C4H6Se (C2/c) by SCAN+rVV10 -> volume per atom 11 Å³/atom
BaFeS$_{2}$O$_{8}$ (P-3m1, #164), -0.75% uniaxial strain parallel to [0001] by hybrid DFT (HSE06) -> volume per atom 15 Å³/atom
PtIrGeSi (Pm, #6), (010)-plane biaxial strain: +1.5% by DFT (r2SCAN) -> volume per atom 16 Å³/atom
InSc$_{3}$STe$_{5}$ (Cm, #8) by optB88-vdW -> volume per atom 31 Å³/atom